DFT-PBEsol run on CTiO4 (F-43m) finished: volume = 16.3 Å³ per atom
WC run on Co3Al (P-6m2) (remark: doubtful: it includes the strain energy of another functional's geometry) finished: formation energy = -0.06 eV per atom
DFT-PBE run on rock-salt lanthanum arsenide, -1.2% isotropic strain within the (001) plane (remark: without LO-TO splitting) finished: highest zone-center phonon = 134 cm⁻¹
MACE-MPA-0+D3(BJ) (machine-learned potential) run on Bi2O2Se (bismuth oxyselenide) (I4/mmm) finished: lowest optical phonon at the zone centre (negative if imaginary) = 54.91 cm⁻¹